Calculated properties

Compound & System & Functional & Remark & Isotropic component of the ⁹¹Zr hyperfine tensor [MHz] \\
\hline
m-ZrO$_2$ & Ru at the Zr position, charge 0, spin 1, about C1 symmetry, nucleus: Zr with 7 O at 2.05 to 2.26 Å, 3.17 Å from the atom with the most spin & PBEsol on HSE06 geometries & hardly checked against measurements for such a metal; the isotropic part is numerically unsure by about 3 MHz; the isotropic part lacks core polarization & -12.0 \\